DFT results

When Co2Nb9S6 (P-62m) is calculated with r²SCAN, the density of states at the Fermi level is 0.35 per eV per atom.
When ZrHfP (Pnma) is calculated with r²SCAN, the density of states at the Fermi level is 0.59 per eV per atom.
When PtFeSc₄ (C2/c) is calculated with r²SCAN, the density of states at the Fermi level is 0.68 per eV per atom.
We ran r²SCAN on CuNiSi (P2₁/m) and found that its density of states at the Fermi level is 0.37 per eV per atom.
We ran r²SCAN on Ga₃Zn₄Sr (P4/mmm) and found that its density of states at the Fermi level is 0.30 per eV per atom.
When Cu₃Ba₃Si₂ (R3̄m) is calculated with r²SCAN, the density of states at the Fermi level is 0.42 per eV per atom.
When GaNi₁₄P (P4/mmm) is calculated with r²SCAN, the density of states at the Fermi level is 1.19 per eV per atom.
When Al₃Ag₈La₃ (C2/m) is calculated with r²SCAN, the density of states at the Fermi level is 0.59 per eV per atom.
When Ni₃Ge (Fm3̄m) is calculated with r²SCAN, the density of states at the Fermi level is 0.66 per eV per atom.
When Bi₂La₆PTe₃ (C2/m) is calculated with r2SCAN+rVV10, the density of states at the Fermi level is 0.41 per eV per atom.
We ran r²SCAN on Mg2Pt4Cu3 (C2/m) and found that its density of states at the Fermi level is 0.31 per eV per atom.
When Y₆CN₂ (C2/m) is calculated with r2SCAN+rVV10, the density of states at the Fermi level is 0.47 per eV per atom.
When CuMg₂Ca (P4/nmm) is calculated with r²SCAN, the density of states at the Fermi level is 0.53 per eV per atom.
When VPd5Al (P4/mmm) is calculated with r²SCAN, the density of states at the Fermi level is 0.35 per eV per atom.
When ZnZrMg (P4mm) is calculated with r²SCAN, the density of states at the Fermi level is 0.54 per eV per atom.
When Rh₁₂La₄B₃As (Im3̄m) is calculated with r²SCAN, the density of states at the Fermi level is 0.61 per eV per atom.